Formula  Symmetry  System  Functional  Remark  Result
the (112)[1-10] symmetric tilt grain boundary in C11b WSi2  -  pulled along its normal at 0 K with the lateral lattice held, 42-site bicrystal 4.5 Å across at its narrowest with boundaries 14 Å apart, 450 eV cutoff  RPBE  not checked against measurements; usually a few % past an instability  maximum normal stress in a first-principles tensile test 23.1 GPa
ZnTe  F-43m  in tension along [110], other stresses relaxed  HSE06 on r²SCAN geometries  the same calculation in r2SCAN missed its lab check  tensile σ_ideal (estimated at r2SCAN ε_peak) 7.78 GPa
Ge  Fd-3m  ordered alloy with S on 1 of 16 Ge sites, neutral Ge15S cell of symmetry R3m, in tension along [111], other stresses relaxed  HSE06 on r²SCAN geometries  not checked against measurements; a rough estimate, from a coarse k-mesh; earlier instabilities weren't tested  tensile σ_ideal (estimated at r2SCAN ε_peak) 10.7 GPa
fcc Ag bicrystal with Σ9 (221)[1-10] symmetric tilt grain boundaries  -  pulled along its normal at 0 K with the lateral lattice held, 80-site bicrystal 5.8 Å across at its narrowest with boundaries 14 Å apart, 450 eV cutoff  RPBE  not checked against measurements; usually a few % past an instability  maximum normal stress in a first-principles tensile test 5.6 GPa
SiO2 (silica)  P4_2/mnm  rutile-type structure, in tension along [001], other stresses relaxed  DFT-r2SCAN  this method missed its lab check; in r2SCAN an instability sets in before the peak  theoretical tensile strength, taken at the first true-stress peak 66.7 GPa; theoretical strength as a fraction of the modulus of elasticity E 0.103
GaAs  F-43m  ordered alloy with Te on 1 of 8 As sites, neutral Ga8As7Te cell of symmetry F-43m, in tension along [111], other stresses relaxed  RPBE  not checked against measurements; earlier instabilities weren't tested  theoretical tensile strength, taken at the first true-stress peak 7.51 GPa; ε_eng at peak tensile stress 13.8 %; Δσ_ideal/σ_ideal(pure host) -21.5 %
Mo3Al  Pm-3n  Cr3Si-type structure, in tension along [111], other stresses relaxed  RPBE  the same calculation in r2SCAN missed its lab check  theoretical tensile strength, taken at the first true-stress peak 30.2 GPa
TiAl (titanium aluminide)  P4/mmm  L10 structure, under a constant hydrostatic tension of 2 GPa, in tension along [001], other stresses relaxed, stress and strain counted from the hydrostatic state  DFT-r2SCAN  not checked against measurements; in r2SCAN an instability sets in before the peak  theoretical tensile strength, taken at the first true-stress peak 28.7 GPa; ε_eng at peak tensile stress 35 %
ideal, defect-free bcc Mo  -  pulled normal to (332) at 0 K with the lateral lattice held and no shear, in its smallest cell, which allows no slip  RPBE  not checked against measurements  maximum normal stress in a first-principles tensile test 40.8 GPa
Ga2O3 (gallium(III) oxide)  R-3c  corundum-type structure, in tension along [10-10], other stresses relaxed  DFT-PBEsol  the same calculation in r2SCAN missed its lab check  theoretical tensile strength, taken at the first true-stress peak 16.4 GPa